Relaxed structures from a DFT study of Pd on Ga's site in GaAl7N8 (Cm)

They can include metastable forms and reference structures, such as a clean host or a free molecule. Learned potentials proposed many of the starting structures, and made any amorphous part.

A periodic cell (Al56Ga7N64Pd, charge +1, atomic moments summing to 1.6 μB), relaxed in r2SCAN:
128
Lattice="-10.0192 -6.2314 0.0014 10.0192 -6.2314 -0.0014 -0.0004 -6.2314 10.7936" pbc="T T T"
N -6.984 -6.232 0
Al -5.025 -6.231 0.001
N 3.112 -6.232 0
Al 5.011 -6.231 -0.001
N 8.096 -6.232 0
N -1.909 -3.127 -0.001
Al -2.484 -10.868 0.928
Al 2.534 -10.878 0.924
Al -7.485 -7.818 0.926
N -4.42 -7.755 0.922
Al -2.52 -7.784 0.91
N 0.611 -7.805 0.923
Al 2.502 -7.776 0.91
Al 7.536 -7.827 0.927
N 5.648 -7.746 0.918
N -4.42 -4.707 0.922
Al -2.52 -4.679 0.91
N 0.611 -4.659 0.924
Al 2.502 -4.687 0.909
N 5.648 -4.716 0.918
N 0.626 -10.754 0.992
N 0.626 -1.71 0.993
Al -5.004 -10.91 2.705
N -1.9 -10.9 2.712
N 3.109 -10.909 2.71
Al 5.01 -10.906 2.709
N -6.91 -7.786 2.711
Al -5.009 -7.787 2.711
N -1.908 -7.793 2.7
Al -0.006 -7.787 2.701
N 3.116 -7.785 2.697
Al 5.015 -7.784 2.703
N 8.12 -7.795 2.711
N -1.909 -4.67 2.699
Al -0.006 -4.677 2.701
N 3.116 -4.678 2.697
Al -0.013 -14.03 2.753
Al -0.013 -10.896 2.753
Al -2.498 -12.463 3.606
N 0.59 -12.463 3.606
Al 2.496 -12.463 3.601
Al -7.495 -9.354 3.604
Al 7.497 -9.353 3.598
N -4.422 -9.347 3.598
Al -2.522 -9.342 3.6
N 0.626 -9.337 3.57
Al 2.524 -9.341 3.602
N 5.598 -9.346 3.596
N -4.39 -6.231 3.564
Al -2.494 -6.231 3.6
N 0.589 -6.232 3.595
Al 2.494 -6.231 3.59
N 5.633 -6.231 3.562
N 0.626 -3.127 3.57
N -1.906 -12.463 5.401
Al -0.001 -12.462 5.41
N 3.049 -12.463 5.396
Ga 5.001 -12.462 5.397
Ga -0.011 -9.353 5.398
N -6.915 -9.344 5.402
Al -5.011 -9.346 5.399
N -1.963 -9.348 5.396
N 3.104 -9.35 5.4
Al 5.008 -9.347 5.398
N 8.056 -9.346 5.394
Ga 10.008 -9.34 5.397
N -1.906 -6.231 5.401
Al 0.001 -6.231 5.392
N 3.047 -6.231 5.393
Ga 5.001 -6.231 5.396
Al -2.509 -14.016 6.303
N 0.612 -13.987 6.324
Al 2.507 -14.022 6.304
Al -7.512 -10.899 6.295
N -4.4 -10.872 6.319
Al -2.509 -10.909 6.303
N 0.612 -10.937 6.324
Al 2.507 -10.904 6.304
N 5.62 -10.872 6.32
Al 7.508 -10.907 6.294
N -4.399 -7.82 6.321
Al -2.511 -7.787 6.295
N 0.613 -7.763 6.304
Al 2.506 -7.795 6.294
N 5.619 -7.821 6.318
N 0.613 -4.699 6.303
Al -0.014 -17.096 8.063
N -1.908 -14.015 8.098
Al -0.008 -14.01 8.096
N 3.115 -14.018 8.099
N -6.911 -10.891 8.093
Al -5.011 -10.898 8.093
N -1.908 -10.911 8.098
Al -0.007 -10.916 8.096
N 3.114 -10.908 8.099
Al 5.012 -10.903 8.096
N 8.118 -10.901 8.092
Al -5.006 -7.791 8.098
N -1.901 -7.793 8.092
Al -0.014 -7.829 8.063
N 3.108 -7.804 8.092
Al 5.009 -7.796 8.091
N 0.64 -6.231 8.808
Al -2.499 -15.572 8.99
N 0.591 -15.572 8.992
Al 2.499 -15.568 8.987
Al -7.472 -12.463 8.954
N -4.442 -12.463 8.998
Al -2.528 -12.463 8.99
N 0.62 -12.463 8.958
Al 2.516 -12.463 8.994
N 5.623 -12.462 9.003
Al 7.52 -12.463 8.95
Al -2.499 -9.353 8.99
N 0.59 -9.353 8.992
Al 2.498 -9.358 8.987
N -4.389 -9.346 8.956
N 5.63 -9.347 8.955
N -1.91 -15.568 10.793
N 3.057 -15.566 10.79
Ga 5.013 -15.569 10.786
Al -0.013 -15.53 10.78
Pd -9.923 -12.465 10.782
N -1.975 -12.463 10.791
Ga -0.019 -12.463 10.788
Al -0.013 -9.397 10.78
N 3.057 -9.361 10.79
Ga 5.013 -9.356 10.786

A periodic cell (Al56Ga7N64Pd, charge +3), relaxed in r2SCAN:
128
Lattice="-10.0192 -6.2314 0.0014 10.0192 -6.2314 -0.0014 -0.0004 -6.2314 10.7936" pbc="T T T"
N -1.908 -9.34 0.002
N 3.106 -6.232 0.002
Al 5.003 -6.231 0
N 8.119 -6.232 0.003
N -1.908 -3.123 0.003
N 0.632 -10.857 0.942
Al 2.606 -10.896 0.918
Al -2.502 -10.846 0.943
Al -7.413 -7.799 0.921
N -4.414 -7.761 0.926
Al -2.515 -7.779 0.916
N 0.613 -7.826 0.927
Al 2.508 -7.778 0.912
Al 7.516 -7.849 0.942
N 5.643 -7.745 0.918
N -4.414 -4.701 0.926
Al -2.515 -4.684 0.916
Al 2.508 -4.686 0.912
N 5.643 -4.717 0.917
N 0.613 -4.639 0.928
N 0.633 -1.61 0.946
N -1.899 -10.901 2.711
N 3.113 -10.912 2.708
Al 5.024 -10.905 2.716
N -6.905 -7.783 2.71
Al -4.995 -7.788 2.718
N -1.904 -7.793 2.7
Al -0.009 -7.784 2.704
N 3.114 -7.786 2.696
Al 5.011 -7.782 2.709
N 8.12 -7.794 2.71
N -1.905 -4.67 2.7
Al -0.009 -4.681 2.703
N 3.114 -4.677 2.696
Al 5.011 -4.68 2.709
Al -0.031 -14.014 2.79
Al -0.029 -10.912 2.788
N 0.635 -9.345 3.548
N 0.635 -3.119 3.549
Al -2.504 -12.463 3.614
N 0.596 -12.463 3.609
Al 2.506 -12.463 3.609
Al -7.48 -9.353 3.602
N -4.417 -9.352 3.598
Al 7.499 -9.36 3.605
Al -2.52 -9.335 3.606
Al 2.538 -9.341 3.601
N 5.602 -9.342 3.597
N -4.385 -6.231 3.566
Al -2.491 -6.231 3.601
N 0.595 -6.232 3.595
Al 2.503 -6.232 3.594
N 5.635 -6.231 3.561
Ga -0.007 -15.568 5.401
N -1.898 -12.463 5.401
Al 0.004 -12.462 5.42
N 3.054 -12.462 5.399
Ga 5.006 -12.462 5.401
Ga -0.007 -9.357 5.399
N -6.911 -9.346 5.4
Al -5.005 -9.345 5.401
N -1.95 -9.349 5.398
N 3.108 -9.348 5.399
Al 5.014 -9.347 5.399
N 8.07 -9.345 5.397
N -1.902 -6.231 5.4
Al -0.004 -6.232 5.388
N 3.054 -6.231 5.394
Ga 5.007 -6.231 5.396
Al -2.506 -14.014 6.304
N 0.617 -13.992 6.322
Al 2.514 -14.022 6.303
Al -7.496 -10.901 6.293
N -4.396 -10.871 6.318
Al -2.505 -10.911 6.304
N 0.617 -10.932 6.322
Al 2.514 -10.902 6.303
N 5.624 -10.872 6.323
Al 7.508 -10.908 6.287
N -4.395 -7.82 6.324
Al -2.511 -7.786 6.288
N 0.623 -7.751 6.317
Al 2.522 -7.793 6.292
N 5.623 -7.822 6.316
N 0.623 -4.712 6.317
Al -0.033 -17.061 8.055
N -1.902 -14.016 8.101
Al -0.005 -14.004 8.092
N 3.113 -14.02 8.101
N -6.907 -10.892 8.095
Al -4.996 -10.897 8.088
N -1.902 -10.909 8.101
Al -0.005 -10.921 8.091
N 3.112 -10.904 8.101
Al 5.008 -10.903 8.094
N 8.117 -10.9 8.095
Al -0.032 -7.863 8.054
Al -5.011 -7.79 8.095
N -1.902 -7.793 8.096
N 3.112 -7.802 8.094
Al 5.022 -7.796 8.087
Al 7.501 -12.462 8.923
N 0.647 -6.23 8.905
Al -2.506 -15.567 8.99
N 0.591 -15.574 8.994
Al 2.501 -15.568 8.983
Al -7.396 -12.462 8.969
N -4.436 -12.463 8.992
Al -2.523 -12.462 8.986
N 0.62 -12.463 8.963
Al 2.517 -12.463 8.994
N 5.621 -12.462 9.007
Al -2.506 -9.358 8.99
N 0.59 -9.351 8.995
Al 2.5 -9.357 8.984
N -4.393 -9.344 8.959
N 5.625 -9.349 8.958
N 3.047 -15.572 10.79
Al -0.03 -15.511 10.757
Pd -9.922 -12.467 10.774
N -6.934 -12.464 10.793
Al -4.98 -12.463 10.793
N -1.968 -12.463 10.791
Ga -0.017 -12.464 10.789
Al -0.03 -9.416 10.758
N 3.047 -9.354 10.791
Ga 5.014 -9.355 10.786
Ga -5.005 -9.339 10.788

A periodic cell (Al56Ga7N64Pd, charge -3), relaxed in r2SCAN with forces of up to 0.11 eV/Å left:
128
Lattice="-10.0192 -6.2314 0.0014 10.0192 -6.2314 -0.0014 -0.0004 -6.2314 10.7936" pbc="T T T"
Al 0.024 -9.401 0.007
Ga -4.997 -9.336 0.004
N -1.897 -9.317 0.001
N -6.861 -6.232 0.001
Al -4.982 -6.232 0.004
N 3.197 -6.232 0.004
Al 5.264 -6.233 0.001
N -1.888 -3.135 0.002
Al 0.034 -3.074 0.012
Pd 9.637 -6.128 0.093
Al -2.451 -10.919 0.895
Al 2.526 -10.911 0.903
Al -7.518 -7.779 0.901
Al -2.478 -7.789 0.905
N 0.64 -7.806 0.907
Al 2.547 -7.784 0.886
Al 7.531 -7.8 0.907
N -4.366 -7.743 0.929
N -4.363 -4.719 0.927
Al -2.474 -4.671 0.903
N 0.643 -4.661 0.909
Al 2.55 -4.681 0.887
N 0.754 -10.684 1.04
N 5.595 -7.837 0.977
N 5.612 -4.632 0.97
N 0.717 -1.748 1.016
Al -5.015 -10.893 2.708
N -1.915 -10.891 2.732
Al -0.004 -10.936 2.651
N 3.16 -10.917 2.718
Al -10.018 -7.759 2.651
N -6.869 -7.777 2.714
Al -4.989 -7.783 2.701
N -1.878 -7.793 2.703
Al 0.034 -7.811 2.686
N 3.097 -7.791 2.716
Al 4.996 -7.802 2.714
N 8.108 -7.8 2.722
Al -4.982 -4.678 2.703
N -1.878 -4.668 2.702
Al 0.034 -4.654 2.688
N 3.103 -4.673 2.714
Al -2.493 -12.461 3.588
N 0.605 -12.463 3.615
Al 2.501 -12.462 3.584
N 0.614 -9.361 3.583
Al 2.502 -9.366 3.586
N 5.61 -9.354 3.613
Al -7.515 -9.33 3.587
N -4.414 -9.338 3.612
Al -2.509 -9.346 3.595
Al 7.515 -9.345 3.595
N -4.352 -6.232 3.564
Al -2.457 -6.231 3.594
N 0.589 -6.231 3.6
Al 2.488 -6.231 3.597
N 5.621 -6.232 3.567
N 0.615 -3.103 3.581
N -1.904 -12.463 5.401
Al 0.007 -12.462 5.39
N 3.057 -12.463 5.396
N -6.917 -9.351 5.399
Al -5.012 -9.349 5.396
N -1.963 -9.348 5.398
Ga -0.004 -9.348 5.394
N 3.103 -9.343 5.398
Al 5.007 -9.343 5.395
N 8.058 -9.344 5.396
Ga 10.017 -9.346 5.395
Ga -5.009 -6.231 5.39
N -1.899 -6.23 5.4
Al 0.015 -6.23 5.416
N 3.045 -6.231 5.404
Ga 4.999 -6.23 5.401
Al -2.492 -14.017 6.306
N 0.614 -13.98 6.321
Al 2.504 -14.025 6.301
Al -7.529 -10.902 6.325
N -4.386 -10.873 6.319
Al -2.492 -10.907 6.305
N 0.614 -10.944 6.32
Al 2.504 -10.899 6.301
N 5.623 -10.864 6.302
Al 7.52 -10.903 6.299
N -4.395 -7.828 6.303
Al -2.498 -7.789 6.301
N 0.606 -7.777 6.311
Al 2.492 -7.791 6.322
N 5.633 -7.819 6.317
N 0.603 -4.685 6.317
Al -4.988 -14.024 8.103
N -1.88 -14.015 8.095
Al 0.028 -14.021 8.106
N 3.11 -14.036 8.085
N -6.866 -10.892 8.096
Al -4.987 -10.9 8.103
N -1.879 -10.909 8.096
Al 0.028 -10.904 8.106
N 3.108 -10.888 8.086
Al 5.005 -10.895 8.081
N 8.114 -10.899 8.074
Al -5.014 -7.797 8.082
N -1.898 -7.793 8.075
Al 0.012 -7.755 8.137
N 3.152 -7.802 8.094
Al 0.006 -4.71 8.15
N 0.728 -6.236 8.777
N 5.554 -12.462 8.894
N -4.359 -9.344 8.949
N 5.656 -9.348 8.949
Al -2.468 -15.587 9.001
N 0.607 -15.571 8.985
Al 2.503 -15.59 8.992
Al -7.505 -12.462 9.003
N -4.385 -12.462 8.991
Al -2.486 -12.462 8.992
N 0.661 -12.462 8.951
Al 2.578 -12.463 9.013
Al 7.498 -12.464 8.959
N 0.606 -9.353 8.986
Al -2.464 -9.335 9
Al 2.504 -9.335 8.993
N 3.093 -15.582 10.771
N -1.936 -12.46 10.789
Ga 0.03 -12.465 10.791
N 7.469 -12.488 10.757
Ga -4.999 -9.361 10.792
N 3.088 -9.341 10.775

A periodic cell (Al56Ga7N64Pd, charge -2, atomic moments summing to 0.8 μB), relaxed in r2SCAN:
128
Lattice="-10.0192 -6.2314 0.0014 10.0192 -6.2314 -0.0014 -0.0004 -6.2314 10.7936" pbc="T T T"
Al 0.034 -9.374 0.008
N -1.887 -9.35 0.005
N 3.162 -6.232 0.001
N -1.888 -3.115 0.005
Al 0.033 -3.087 0.007
Pd 9.743 -6.23 0.144
Al -2.524 -10.903 0.914
Al 2.53 -10.919 0.901
Al -7.49 -7.774 0.902
N -4.366 -7.751 0.923
Al -2.476 -7.797 0.903
N 0.639 -7.809 0.909
Al 2.54 -7.786 0.893
Al 7.495 -7.794 0.913
N -4.367 -4.712 0.923
Al -2.476 -4.668 0.903
N 0.638 -4.651 0.909
Al 2.54 -4.677 0.893
N 0.725 -10.742 1.012
N 5.585 -7.809 0.956
N 5.585 -4.655 0.955
N 0.721 -1.716 1.008
Al -0.002 -13.994 2.667
Al -5.024 -10.898 2.712
N -1.914 -10.897 2.715
Al -0.002 -10.931 2.668
N 3.15 -10.916 2.71
N -6.87 -7.778 2.711
Al -4.985 -7.785 2.7
N -1.88 -7.795 2.701
Al 0.027 -7.804 2.688
N 3.098 -7.79 2.712
Al 4.995 -7.797 2.712
N 8.105 -7.797 2.714
Al -4.985 -4.678 2.7
N -1.88 -4.668 2.701
Al 0.026 -4.658 2.688
N 3.098 -4.673 2.712
Al -2.496 -12.463 3.593
N 0.603 -12.463 3.616
Al 2.503 -12.463 3.586
N 0.616 -9.36 3.568
Al 2.509 -9.363 3.588
N 5.605 -9.35 3.605
Al -7.51 -9.331 3.589
N -4.415 -9.345 3.606
Al -2.512 -9.347 3.592
Al 7.508 -9.348 3.591
N -4.36 -6.232 3.561
Al -2.467 -6.232 3.592
N 0.588 -6.231 3.592
Al 2.488 -6.232 3.596
N 5.621 -6.231 3.563
N 0.617 -3.103 3.567
N -1.906 -12.463 5.4
Al 0.004 -12.463 5.397
N 3.054 -12.463 5.395
N -6.916 -9.35 5.396
Ga -0.006 -9.353 5.387
Al -5.012 -9.347 5.395
N -1.963 -9.35 5.393
N 3.103 -9.344 5.395
Al 5.008 -9.347 5.394
N 8.056 -9.345 5.392
Ga 10.014 -9.34 5.385
Ga -5.012 -6.231 5.388
N -1.897 -6.231 5.396
Al 0.015 -6.231 5.402
N 3.046 -6.231 5.4
Ga 4.999 -6.231 5.4
Al -2.496 -14.019 6.305
N 0.613 -13.983 6.32
Al 2.504 -14.027 6.297
Al -7.525 -10.902 6.314
N -4.39 -10.872 6.316
Al -2.496 -10.907 6.305
N 0.613 -10.942 6.32
Al 2.504 -10.899 6.298
N 5.622 -10.868 6.305
Al 7.518 -10.906 6.296
N -4.398 -7.825 6.306
Al -2.502 -7.788 6.297
N 0.605 -7.778 6.298
Al 2.494 -7.792 6.313
N 5.63 -7.822 6.315
N 0.605 -4.684 6.298
Al -4.992 -14.025 8.1
N -1.885 -14.02 8.097
Al 0.019 -14.02 8.103
N 3.103 -14.035 8.085
N -6.875 -10.895 8.091
Al -4.992 -10.901 8.1
N -1.885 -10.907 8.097
Al 0.019 -10.905 8.103
N 3.103 -10.891 8.086
Al 4.999 -10.894 8.08
N 8.119 -10.908 8.077
Al -5.021 -7.8 8.081
N -1.9 -7.788 8.077
Al 0.013 -7.761 8.108
N 3.144 -7.8 8.089
Al 0.014 -4.702 8.108
N 0.707 -6.232 8.771
N 5.548 -12.463 8.918
Al 7.47 -12.465 8.95
N 5.655 -9.351 8.949
N -4.365 -9.343 8.95
Al -2.468 -15.592 8.998
N 0.602 -15.577 8.986
Al 2.503 -15.592 8.987
Al -7.513 -12.463 8.993
N -4.388 -12.463 8.987
Al -2.49 -12.463 8.99
N 0.653 -12.463 8.953
Al 2.561 -12.463 9.002
Al -2.468 -9.335 8.997
N 0.602 -9.349 8.986
Al 2.503 -9.334 8.987
Ga -5.007 -15.565 10.787
N 3.077 -15.583 10.776
N -6.861 -12.463 10.787
Al -4.976 -12.463 10.791
N -1.938 -12.464 10.79
Ga 0.02 -12.462 10.789
Al 5.15 -12.464 10.788
N 7.599 -12.465 10.756
Ga -5.007 -9.361 10.787
N 3.076 -9.343 10.776

A periodic cell (Al56Ga7N64Pd, atomic moments summing to 2.4 μB), relaxed in r2SCAN:
128
Lattice="-10.0192 -6.2314 0.0014 10.0192 -6.2314 -0.0014 -0.0004 -6.2314 10.7936" pbc="T T T"
N -1.905 -9.345 0.005
Al 0 -9.327 0.001
N -6.915 -6.232 0.003
Al -5.001 -6.231 0.004
N -1.96 -6.232 0
Ga -0.004 -6.231 0
N 3.112 -6.232 0.003
Al 5.025 -6.231 0.003
N 7.913 -6.232 -0.001
N -1.905 -3.118 0.005
Al 0 -3.136 0.001
Al -2.52 -10.887 0.919
Al 2.532 -10.899 0.915
Al -7.487 -7.796 0.917
N -4.396 -7.755 0.926
Al -2.502 -7.791 0.91
N 0.615 -7.809 0.924
Al 2.509 -7.784 0.906
N 5.608 -7.766 0.932
Al 7.498 -7.807 0.917
N -4.396 -4.707 0.926
Al -2.502 -4.672 0.91
N 0.615 -4.654 0.924
Al 2.509 -4.679 0.907
N 5.608 -4.696 0.932
N 0.662 -10.762 0.993
N 0.662 -1.702 0.994
Al -0.006 -14.026 2.727
Al -5.016 -10.904 2.709
N -1.903 -10.902 2.707
Al -0.006 -10.9 2.727
N 3.125 -10.911 2.71
N -6.894 -7.784 2.712
Al -4.999 -7.786 2.709
N -1.897 -7.795 2.703
Al 0.005 -7.792 2.703
N 3.105 -7.787 2.705
Al 5.003 -7.79 2.708
N 8.117 -7.794 2.705
Al -4.999 -4.676 2.708
N -1.897 -4.669 2.703
Al 0.005 -4.672 2.703
N 3.105 -4.677 2.705
Al -2.496 -12.463 3.599
N 0.594 -12.463 3.604
Al 2.501 -12.463 3.595
Al 2.521 -9.35 3.6
Al -7.498 -9.345 3.602
N -4.416 -9.347 3.602
Al -2.514 -9.347 3.598
N 0.625 -9.344 3.574
N 5.603 -9.347 3.6
Al 7.505 -9.348 3.596
N -4.375 -6.231 3.565
Al -2.48 -6.232 3.601
N 0.589 -6.232 3.6
Al 2.492 -6.232 3.597
N 5.627 -6.231 3.562
N 0.625 -3.12 3.574
N -1.903 -12.463 5.4
Al 0.003 -12.462 5.403
N 3.052 -12.463 5.397
Ga 5.006 -12.462 5.396
N -6.912 -9.345 5.403
Al -5.006 -9.347 5.4
N -1.959 -9.348 5.398
Ga -0.006 -9.35 5.399
N 3.107 -9.349 5.401
Al 5.013 -9.346 5.399
N 8.06 -9.347 5.397
Ga 10.013 -9.344 5.398
N -1.902 -6.232 5.404
Al 0.006 -6.231 5.401
N 3.05 -6.231 5.399
Ga 5.004 -6.231 5.399
Al -2.501 -14.017 6.304
N 0.612 -13.986 6.323
Al 2.507 -14.023 6.305
Al -7.51 -10.9 6.306
N -4.393 -10.872 6.321
Al -2.501 -10.909 6.304
N 0.612 -10.938 6.323
Al 2.507 -10.902 6.304
N 5.622 -10.871 6.319
Al 7.514 -10.908 6.302
N -4.397 -7.822 6.32
Al -2.505 -7.787 6.303
N 0.615 -7.765 6.311
Al 2.509 -7.795 6.305
N 5.627 -7.821 6.319
N 0.615 -4.698 6.31
Al -0.005 -17.122 8.083
Al -4.999 -14.026 8.098
N -1.898 -14.017 8.1
Al 0.003 -14.016 8.1
N 3.108 -14.026 8.097
N -6.893 -10.893 8.097
Al -4.999 -10.899 8.098
N -1.898 -10.909 8.1
Al 0.003 -10.909 8.1
N 3.107 -10.901 8.098
Al 5.005 -10.901 8.095
N 8.118 -10.909 8.095
Al -5.014 -7.793 8.096
N -1.901 -7.785 8.097
Al -0.005 -7.803 8.082
N 3.126 -7.802 8.095
N 0.679 -6.232 8.819
Al -2.487 -15.581 8.996
N 0.591 -15.577 8.995
Al 2.498 -15.579 8.99
Al -7.468 -12.463 8.98
N -4.417 -12.463 8.996
Al -2.512 -12.463 8.992
N 0.626 -12.463 8.959
Al 2.525 -12.463 8.996
N 5.583 -12.463 8.982
Al 7.485 -12.463 8.973
N -4.38 -9.344 8.958
Al -2.487 -9.345 8.996
N 0.591 -9.349 8.995
Al 2.498 -9.347 8.99
N 5.639 -9.35 8.956
N 3.06 -15.575 10.788
N 3.06 -9.351 10.788
Ga -5.012 -9.347 10.791
Ga 5.007 -9.346 10.79
Pd -0.008 -6.233 10.785

A periodic cell (Al56Ga7N64Pd, charge +2, atomic moments summing to 0.8 μB), relaxed in r2SCAN with forces of up to 0.18 eV/Å left:
128
Lattice="-10.0192 -6.2314 0.0014 10.0192 -6.2314 -0.0014 -0.0004 -6.2314 10.7936" pbc="T T T"
N -1.911 -9.332 0.006
N 3.052 -9.331 0.003
N -6.988 -6.221 0.007
Al -5.003 -6.226 0.005
N -1.975 -6.229 0
N 3.109 -6.229 0.003
Al 5.006 -6.229 0.003
N 8.134 -6.222 0.007
Al -2.486 -10.856 0.941
Al 2.56 -10.866 0.939
Al -7.449 -7.812 0.918
N -4.425 -7.755 0.926
Al -2.522 -7.778 0.917
N 0.611 -7.799 0.932
Al 2.504 -7.77 0.915
Al 7.533 -7.831 0.929
N 5.651 -7.742 0.919
N -4.421 -4.701 0.928
Al -2.521 -4.678 0.915
Al 2.505 -4.684 0.91
N 5.65 -4.717 0.92
N 0.611 -4.64 0.925
N 0.623 -1.654 0.924
N 0.628 -10.755 1.008
Al -5.004 -10.909 2.709
N -1.902 -10.895 2.721
N 3.112 -10.905 2.718
Al 5.015 -10.904 2.718
N -6.917 -7.783 2.707
Al -5.008 -7.785 2.716
N -1.907 -7.791 2.704
Al -0.007 -7.778 2.709
N 3.116 -7.783 2.699
Al 5.015 -7.783 2.707
N 8.121 -7.79 2.709
N -1.907 -4.668 2.701
Al -0.009 -4.676 2.7
N 3.116 -4.677 2.696
Al -0.024 -14.01 2.758
Al -0.026 -10.883 2.785
N 0.63 -3.114 3.548
Al -2.504 -12.46 3.613
N 0.591 -12.457 3.603
Al 2.5 -12.46 3.607
Al -7.487 -9.354 3.601
Al 7.498 -9.353 3.602
N -4.425 -9.346 3.6
Al -2.527 -9.335 3.608
N 0.63 -9.327 3.576
Al 2.53 -9.335 3.609
N 5.601 -9.343 3.599
N -4.389 -6.23 3.568
Al -2.495 -6.23 3.604
N 0.591 -6.224 3.599
Al 2.498 -6.23 3.594
N 5.631 -6.23 3.564
Ga -0.009 -15.571 5.399
N -1.903 -12.465 5.403
Al 0 -12.466 5.415
N 3.048 -12.466 5.399
Ga 5.001 -12.463 5.402
Ga -0.012 -9.355 5.407
N 3.107 -9.352 5.405
N -6.918 -9.348 5.401
Al -5.012 -9.348 5.403
N -1.96 -9.35 5.402
Al 5.012 -9.348 5.402
N 8.066 -9.349 5.397
N -1.904 -6.234 5.405
Al -0.003 -6.236 5.393
N 3.049 -6.235 5.396
Ga 5.002 -6.234 5.399
Al -2.506 -14.018 6.305
N 0.614 -13.995 6.325
Al 2.51 -14.025 6.307
Al -7.504 -10.904 6.296
N -4.403 -10.874 6.322
Al -2.511 -10.913 6.305
N 0.614 -10.94 6.323
Al 2.511 -10.906 6.306
N 5.623 -10.874 6.324
Al 7.508 -10.91 6.295
N -4.403 -7.822 6.325
Al -2.517 -7.79 6.296
N 0.617 -7.758 6.317
Al 2.514 -7.799 6.296
N 5.623 -7.823 6.32
N 0.617 -4.713 6.321
Al -0.025 -17.092 8.072
N -1.905 -14.02 8.102
Al -0.007 -14.015 8.098
N 3.111 -14.024 8.103
N -6.919 -10.9 8.099
Al -5.011 -10.901 8.094
N -1.908 -10.917 8.1
Al -0.009 -10.932 8.091
N 3.116 -10.914 8.101
Al 5.013 -10.908 8.098
N 8.121 -10.908 8.099
Al -0.03 -7.867 8.059
Al -5.01 -7.793 8.1
N -1.905 -7.802 8.097
N 3.113 -7.81 8.095
Al 5.017 -7.802 8.091
Al 7.516 -12.471 8.948
N 0.638 -6.284 8.872
Al -2.502 -15.574 8.994
N 0.589 -15.585 9.007
Al 2.501 -15.571 8.993
Al -7.435 -12.476 8.961
N -4.445 -12.466 9
Al -2.528 -12.467 8.991
N 0.62 -12.472 8.964
Al 2.516 -12.467 8.996
N 5.625 -12.467 9.01
N -4.398 -9.35 8.961
Al -2.511 -9.363 8.989
N 0.592 -9.37 8.987
Al 2.503 -9.367 8.984
N 5.631 -9.353 8.959
Ga 5.013 -15.564 10.791
Al -0.026 -15.504 10.785
Ga -0.022 -12.457 10.79
Pd -9.878 -12.425 10.793
N -1.912 -9.357 10.791
Al -0.028 -9.41 10.754
N 3.055 -9.358 10.789
Ga 5.016 -9.358 10.788

A periodic cell (Al28Ga3N32Pd, charge -3), relaxed in r2SCAN with forces of up to 0.20 eV/Å left:
64
Lattice="-5.0094 -6.2314 -5.3961 5.0094 -6.2314 5.3961 -5.0098 -6.2314 5.3975" pbc="T T T"
Al -4.979 -7.786 -2.725
Al -7.508 -9.357 -1.816
N -4.369 -9.352 -1.82
Al -2.485 -9.345 -1.81
N -4.411 -6.229 -1.786
Al -2.513 -6.23 -1.803
Al -2.485 -3.115 -1.81
N -2.485 -12.458 0.04
N -6.951 -9.346 -0.03
Ga -5.018 -9.337 -0.004
N -1.906 -9.335 -0.001
Al -4.996 -6.23 0.015
N -1.961 -6.229 0.001
N -1.907 -3.124 -0.001
Al -7.499 -10.926 0.892
Al -2.519 -10.883 0.913
N -4.401 -7.768 0.906
Al -2.511 -7.79 0.912
N 0.614 -7.812 0.871
Al -2.51 -4.669 0.912
N 0.614 -4.645 0.871
N -4.431 -10.868 0.964
N 0.718 -10.738 1.016
N 0.723 -1.725 1.02
N -6.885 -14.006 2.725
Al -5.004 -14.032 2.716
N -1.883 -14.029 2.705
N -6.887 -10.917 2.723
Al -5.006 -10.891 2.717
N -1.884 -10.893 2.704
Al 0.029 -10.904 2.67
N -1.835 -7.823 2.674
Al 0.046 -7.805 2.665
Al -5 -7.744 2.749
Al 0.046 -4.655 2.664
N -1.834 -4.636 2.674
N -4.152 -6.229 3.268
N -4.368 -12.461 3.547
N 0.595 -6.23 3.512
N -4.398 -15.579 3.591
Al -2.471 -12.461 3.574
N -4.397 -9.345 3.589
Al -2.498 -9.334 3.581
N 0.641 -9.339 3.576
Al -2.382 -6.229 3.584
Al 2.56 -6.229 3.602
Pd 4.673 -6.245 5.089
Al -4.993 -15.649 5.396
Ga -5.013 -12.46 5.382
N -1.9 -12.461 5.383
Ga -0.008 -9.352 5.392
Al -4.993 -9.27 5.393
N -1.941 -9.345 5.367
N -1.794 -6.23 5.394
Al 0.2 -6.229 5.395
Al -2.511 -14.034 6.271
Al -2.511 -10.889 6.271
N 0.609 -10.923 6.301
Al -2.485 -7.766 6.289
Al 2.494 -7.804 6.308
N 0.581 -7.821 6.36
N -1.913 -14.039 8.048
N -1.911 -10.883 8.048
Al 0.011 -10.946 8.142
